First-principles data

According to PBE, trigonal Br9Cs3Sb2 [No. 164] (+2% uniaxial strain parallel to [1-100]) (remark: doubtful) has a shortest distance from Cs to its first shell of neighbours of 4.007 Å.